Calculated properties

BaGeB2Se6 (space group P1) by r2SCAN (remark: signs depend on the cell's orientation) → e11 coefficient 0.13 C/m2, e12 coefficient -0.08 C/m2, e13 coefficient 0.12 C/m2, e14 coefficient 0.08 C/m2, e15 coefficient 0.08 C/m2, e16 coefficient 0.26 C/m2